First-principles data

Ti6AuIn [Pm-3] / GGA-PBEsol / atomic volume 17 Å³ per atom
zinc-blende cobaltous oxide / derived from the RPA on the spins' coupling (on r2SCAN+U's orbitals) / magnitude of the RPA energy difference between FM and the most stable non-FM spin configuration 102 meV per magnetic atom
KNa3Al4Si4O16 [P21] / HSE / calculated band-gap energy 6.5 eV
RhAg₈ [No. 139], (411) surface / r²SCAN / γ_surf 1.1 J/m2
Cu₂CoGeSe₄ [No. 82] / r²SCAN / enthalpy of formation -0.3 eV/atom
Cs2ZnTe [Fm-3m] / r2SCAN+rVV10 / atomic volume 43 Å³ per atom
Sr₃MnTiO₇ [No. 107] / r²SCAN / maximum on-site magnetic moment 2.44 μ_B / magnetization 0.00 T / FM stabilisation energy against the most favourable competing order -56 meV per magnetic atom
MgAl₁₀O₁₆ [No. 160] / the RPA on formation and cohesion (on r2SCAN's orbitals) / cohesive energy E_coh from ACFDT-RPA 6.06 eV/atom / compound formation energy from RPA total energies -3.36 eV/atom
Zn2Sn2Sb3P [C2] / r2SCAN+rVV10 / shear modulus 30 GPa / elastic modulus (E) 77 GPa
Ga₂VO₄ [No. 74] / r2SCAN+U+rVV10 / maximum on-site magnetic moment 2.14 μ_B / magnetization 0.00 T / magnitude of the spin polarisation P at the Fermi energy 0.00 % / FM stabilisation energy against the most favourable competing order -123 meV per magnetic atom
Fe₇Co [No. 229] / the RPA on formation and cohesion (on r2SCAN's orbitals) (remark: from ferromagnetic hcp Co) / compound formation energy from RPA total energies -0.061 eV/atom
antifluorite Rh₂As / the RPA on a second structure type (on r2SCAN's orbitals) / RPA relative energy of the rutile structure 570 meV atom⁻¹ / unsigned energy difference vs. the rutile (C4) structure type within the RPA 570 meV atom⁻¹
ScGeSe₃ [No. 148] / HSE / calculated band-gap energy 1.9 eV
InGaN₂ [No. 122], (111) surface / r2SCAN+rVV10 (remark: may be polar) / γ_surf 2.4 J/m2
CaMn₂SnO₆ [No. 146] / r2SCAN+U / enthalpy of formation -2.3 eV/atom
BaSr2O3 [Immm] / r²SCAN / enthalpy of formation -2.9 eV/atom
RuIr₃O₈ [No. 71] / r²SCAN / enthalpy of formation -1.0 eV/atom
L10 iron palladium, (201) surface / r²SCAN / workfunction 4.4 eV
Mg₃RuO₆ [No. 148] / r2SCAN+DMFT at 600 K, paramagnetic / largest equal-time local moment ⟨m_z²⟩^(1/2) from dynamical mean-field theory (DMFT) 2.43 μ_B / maximum persistent local magnetic moment along one axis in the paramagnetic state (DMFT) 2.00 μ_B / calculated energy gap of the paramagnetic state from dynamical mean-field theory 0.0 eV
NaNb₆Se₈ [No. 121] / r²SCAN / maximum on-site magnetic moment 1.35 μ_B / magnetization 0.00 T / magnitude of the spin polarisation P at the Fermi energy 0.00 % / FM stabilisation energy against the most favourable competing order -270 meV per magnetic atom
Th₃AlC₃ [No. 123], (111) surface / r²SCAN / γ_surf 1.3 J/m2
BaMg₂(PO₄)₂ [No. 148] / r²SCAN / bulk modulus K 77 GPa
Bi₂SeS₂ [No. 62] / HSE / calculated smallest direct gap 1.83 eV / calculated E_gap with SO coupling 1.14 eV
Nb₂Cr₂C₃ [No. 12] / PBEsol with the coupling to phonons / γ 12.70 mJ/(mol K²)